Compound & Theory & Shortest adsorbate-to-substrate Al–Co bond distance [Å] & Minimum Al(ads)-Al(surf) bond distance [Å] & Shortest adsorbate-to-substrate Cl–Co bond distance [Å] & d(Al–C) in the adsorbate [Å] & d(C–H) in the adsorbate [Å] & d(Al–Cl) in the adsorbate [Å] \\
\hline
Al(CH3)Cl* on Al/Co-terminated CoAl(110) & rev-vdW-DF2 & 2.26 & 3.03 & 2.40 & 1.96 & 1.10 & 2.29 \\